Simulation summary

crystal; system; method; remark; result
gaseous Co(SiH2Cl)CpCl(CO); -; ωB97X-D3(BJ); -; electric dipole magnitude 4.53 D
isolated neutral Lu–Hf atom pair; positive sign corresponds to δ+ on Hf, lowest electronic state obtained; scalar-relativistic r2SCAN; -; "electric dipole moment μ(r = 0.9 Å) -0.07 D; electric dipole moment μ(r = 1 Å) -0.07 D; electric dipole moment μ(r = 1.1 Å) -0.06 D; electric dipole moment μ(r = 1.2 Å) 0.01 D; electric dipole moment μ(r = 1.3 Å) -0.06 D; electric dipole moment μ(r = 1.4 Å) -0.15 D"
gaseous MoBr3; -; PBE0-D3(BJ); -; "dipole moment of the molecule, μ 0.00 D; highest occupied molecular orbital eigenvalue, ε_HOMO -7.13 eV; calculated E_LUMO − E_HOMO 3.49 eV; zero-point energy (ZPE) 6.4 kJ/mol; absolute entropy at 298 K (standard state) 373 J/(mol K); harmonic frequency of the strongest IR band 332 1/cm"
gaseous YHCl2; -; ωB97X-D3(BJ); -; electric dipole magnitude 0.45 D
gaseous ZrMeF3; name: trifluoro(methyl)zirconium; ωB97M-V without VV10//ωB97X-D3(BJ); -; permanent dipole moment (PDM) 1.05 D
gaseous HOSiH2OSiH2F; -; ωB97X-D3(BJ); -; electric dipole magnitude 0.62 D
gaseous GaF2; -; PBE0-D3(BJ); -; "dipole moment of the molecule, μ 2.44 D; highest occupied molecular orbital eigenvalue, ε_HOMO -7.85 eV; calculated E_LUMO − E_HOMO 3.43 eV; zero-point energy (ZPE) 8.9 kJ/mol; absolute entropy at 298 K (standard state) 279 J/(mol K); harmonic frequency of the strongest IR band 678 1/cm"
gaseous Ti(NMe2)3(OPh); -; PBE0-D3(BJ); -; "dipole moment of the molecule, μ 2.09 D; highest occupied molecular orbital eigenvalue, ε_HOMO -6.01 eV; calculated E_LUMO − E_HOMO 5.34 eV; zero-point energy (ZPE) 892.0 kJ/mol; absolute entropy at 298 K (standard state) 646 J/(mol K); harmonic frequency of the strongest IR band 2976 1/cm"
gaseous SiCl2(NH3); -; PBE0-D3(BJ); -; "dipole moment of the molecule, μ 5.53 D; highest occupied molecular orbital eigenvalue, ε_HOMO -6.47 eV; calculated E_LUMO − E_HOMO 5.40 eV; zero-point energy (ZPE) 111.3 kJ/mol; absolute entropy at 298 K (standard state) 335 J/(mol K); harmonic frequency of the strongest IR band 1262 1/cm"
gaseous SnCl2(NCMe); NCMe: acetonitrile; PBE0-D3(BJ); -; "dipole moment of the molecule, μ 3.56 D; highest occupied molecular orbital eigenvalue, ε_HOMO -7.40 eV; calculated E_LUMO − E_HOMO 5.46 eV; zero-point energy (ZPE) 126.6 kJ/mol; absolute entropy at 298 K (standard state) 423 J/(mol K); harmonic frequency of the strongest IR band 305 1/cm"
gaseous NbCl4; -; PBE0-D3(BJ); -; "dipole moment of the molecule, μ 0.00 D; highest occupied molecular orbital eigenvalue, ε_HOMO -6.36 eV; calculated E_LUMO − E_HOMO 2.58 eV; zero-point energy (ZPE) 13.0 kJ/mol; absolute entropy at 298 K (standard state) 378 J/(mol K); harmonic frequency of the strongest IR band 442 1/cm"
gaseous Si(OMe)3(OEt); name: ethoxytrimethoxysilane; ωB97M-V without VV10//ωB97X-D3(BJ); -; permanent dipole moment (PDM) 0.24 D
gaseous WOCl4; -; ωB97X-D3(BJ); -; electric dipole magnitude 0.46 D
gaseous V(NtBu)Br3; -; PBE0-D3(BJ); -; "dipole moment of the molecule, μ 4.02 D; highest occupied molecular orbital eigenvalue, ε_HOMO -7.89 eV; calculated E_LUMO − E_HOMO 4.56 eV; zero-point energy (ZPE) 341.4 kJ/mol; absolute entropy at 298 K (standard state) 490 J/(mol K); harmonic frequency of the strongest IR band 1319 1/cm"
gaseous CoCp(CO)(py); py: pyridine; PBE0-D3(BJ); a ground state's spin is unsure; "dipole moment of the molecule, μ 6.23 D; highest occupied molecular orbital eigenvalue, ε_HOMO -4.78 eV; calculated E_LUMO − E_HOMO 2.99 eV; zero-point energy (ZPE) 477.9 kJ/mol; absolute entropy at 298 K (standard state) 499 J/(mol K); harmonic frequency of the strongest IR band 2067 1/cm"
gaseous InPh3; -; PBE0-D3(BJ); -; "dipole moment of the molecule, μ 0.00 D; highest occupied molecular orbital eigenvalue, ε_HOMO -7.14 eV; calculated E_LUMO − E_HOMO 5.53 eV; zero-point energy (ZPE) 711.4 kJ/mol; absolute entropy at 298 K (standard state) 553 J/(mol K); harmonic frequency of the strongest IR band 723 1/cm"
gaseous Co(CO)2(NO); name: dicarbonyl(nitrosyl)cobalt; ωB97M-V without VV10//ωB97X-D3(BJ); spin-contaminated; permanent dipole moment (PDM) 2.23 D
gaseous FeCp(OH); name: (cyclopentadienyl)(hydroxo)iron; ωB97M-V without VV10//ωB97X-D3(BJ); -; permanent dipole moment (PDM) 1.65 D
isolated neutral Ne–Hg atom pair; positive sign corresponds to δ+ on Hg, lowest electronic state obtained; scalar-relativistic r2SCAN; -; "electric dipole moment μ(r = 0.25 Å) -1.62 D; electric dipole moment μ(r = 0.3 Å) -2.81 D; electric dipole moment μ(r = 0.35 Å) -2.94 D; electric dipole moment μ(r = 0.4 Å) 0.76 D; electric dipole moment μ(r = 0.45 Å) 1.16 D; electric dipole moment μ(r = 0.5 Å) 2.02 D"
isolated neutral Pd–Re atom pair; positive sign corresponds to δ+ on Re, lowest electronic state obtained; scalar-relativistic r2SCAN; -; "electric dipole moment μ(r = 0.9 Å) 1.75 D; electric dipole moment μ(r = 1 Å) 1.73 D; electric dipole moment μ(r = 1.1 Å) 1.02 D; electric dipole moment μ(r = 1.2 Å) -0.24 D; electric dipole moment μ(r = 1.3 Å) -0.32 D; electric dipole moment μ(r = 1.4 Å) -0.36 D"
gaseous BH(AsH3); name: (arsine)hydridoboron; ωB97M-V without VV10//ωB97X-D3(BJ); "a ground state's spin is unsure; a species has a lower, rearranged form"; permanent dipole moment (PDM) 3.35 D
gaseous Co(NH2)(CO)2; -; ωB97X-D3(BJ); a ground state's spin is unsure; electric dipole magnitude 0.74 D
gaseous WOCl3; name: trichlorooxotungsten; ωB97M-V without VV10//ωB97X-D3(BJ); -; permanent dipole moment (PDM) 1.32 D
isolated neutral Kr–Pt atom pair; positive sign corresponds to δ+ on Pt, lowest electronic state obtained; scalar-relativistic r2SCAN; -; "electric dipole moment μ(r = 0.35 Å) -2.55 D; electric dipole moment μ(r = 0.4 Å) -3.40 D; electric dipole moment μ(r = 0.45 Å) -2.04 D; electric dipole moment μ(r = 0.5 Å) 1.79 D; electric dipole moment μ(r = 0.6 Å) 4.00 D; electric dipole moment μ(r = 0.7 Å) 2.38 D"
gaseous Mo(NtBu)2(NMe2)2; -; PBE0-D3(BJ); -; "dipole moment of the molecule, μ 0.23 D; highest occupied molecular orbital eigenvalue, ε_HOMO -5.50 eV; calculated E_LUMO − E_HOMO 5.10 eV; zero-point energy (ZPE) 1093.5 kJ/mol; absolute entropy at 298 K (standard state) 685 J/(mol K); harmonic frequency of the strongest IR band 2972 1/cm"
gaseous Sn(CH3O)Cl; -; ωB97X-D3(BJ); -; electric dipole magnitude 1.77 D
isolated neutral Li–Na atom pair; positive sign corresponds to δ+ on Na, lowest electronic state obtained; scalar-relativistic r2SCAN; -; "electric dipole moment μ(r = 2 Å) 0.14 D; electric dipole moment μ(r = 2.2 Å) 0.11 D; electric dipole moment μ(r = 2.4 Å) 0.13 D"
gaseous Pt(SiH2CH3)(CH3)(cod); cod: 1,5-cyclooctadiene; ωB97X-D3(BJ); -; electric dipole magnitude 4.71 D
gaseous SnF4(NHMe2); name: (dimethylamine)tetrafluorotin; ωB97M-V without VV10//ωB97X-D3(BJ); -; permanent dipole moment (PDM) 7.28 D
gaseous Al(PEt3)Cl3; from the crystal with space group P21/c, 4 formula units per primitive cell, hypothetical packing copied from the Ga analogue; rev-vdW-DF2; -; "magnitude of the molecular dipole 7.80 D; mean Al–Cl bond distance 2.134 angstrom; mean Al–P bond distance 2.421 angstrom"
gaseous Ti(MeCp)(NH2)3; -; PBE0-D3(BJ); -; "dipole moment of the molecule, μ 0.43 D; highest occupied molecular orbital eigenvalue, ε_HOMO -6.44 eV; calculated E_LUMO − E_HOMO 5.94 eV; zero-point energy (ZPE) 493.7 kJ/mol; absolute entropy at 298 K (standard state) 466 J/(mol K); harmonic frequency of the strongest IR band 679 1/cm"
gaseous Mn(O2CH); name: (formato)manganese; ωB97M-V without VV10//ωB97X-D3(BJ); -; permanent dipole moment (PDM) 0.17 D